DFT results

rev-vdW-DF2 predicts that Sr2TeBr2 in R-3m has an electron band mass of 0.58 mₑ.
rSCAN gives Mg3Y2Hf in P4/mmm (remark: doubtful: it includes the strain energy of another functional's geometry) a formation enthalpy of 0.01 eV/atom.
GGA-PBEsol gives Mo2SnS6 in P-3m1 (on the lattice of Hf2SnS6) a calculated band gap of 0.00 eV.
r2SCAN+SOC gives Cu2Sn in P-3m1 a density of states N(E) averaged over approximately E_F ± 0.2 eV of 0.283 states/eV per atom.
GGA-PBEsol gives Fr2LiScBr2Cl4 in I4/mmm a calculated minimum direct band gap of 3.421 eV.
HSE predicts that Ge3Si5 in R3m (uniaxial strain ∥ [0001]: -1.6%) has a min. optical phonon freq. at Γ (imag. as negative) of 63.97 cm-1.
GGA-PBEsol predicts that hexagonal zinc telluride in P63mc ((10-10)-plane biaxial strain: +2.4%, cell clamped out of plane) (remark: doubtful) has a static relative permittivity of 11.8. When unstrained ZnTe (sphalerite, F-43m) is measured, the static permittivity is 9.67.
r²SCAN gives TiTaNbIr in F-43m (remark: without LO-TO splitting) a maximum zone-center phonon frequency (no LO-TO splitting) of 259 cm-1.
GGA-PBEsol gives YScNb2O8 in P2 a formation enthalpy of -3.18 eV/atom.
HSE predicts that Ca6Se3Te2S in C2/m has a calculated band gap of 2.71 eV.
PET-OMAD-S (machine-learned potential) gives ZrTiCu in Imma a bulk modulus of 107 GPa.
GGA-PBEsol gives Cs2Rb2K3NaS4 in Fmm2 a static relative permittivity of 10.6.